With r²SCAN, we obtain for VPtGa (Cmmm) a bare intraband plasma frequency ħω_p of 4.68 eV, a minimum principal-axis bare plasma energy ħω_p,min of 3.18 eV, a lowest volume plasmon energy Ep of 17.72 eV, a percentage of solar radiation absorbed by an opaque slab of 45 %, a daylight transmission at 10 nm thickness of 22 % and a width of the photon-energy range with hyperbolic dispersion of 0.00 eV. Calculations on ordered Cs0.5Rb0.5SH (Pm, #6) with r²SCAN+rVV10 shifted to the HSE06 gap yield a long-wavelength limit of the optical refractive index n∞ of 1.70, an ε_inf of 2.88, a real part of the complex refractive index at 589 nm of 1.73, an optical anisotropy Δn in the long-wavelength limit of 0.008, a birefringence Δn at 589 nm of 0.016 and a constringence of 27.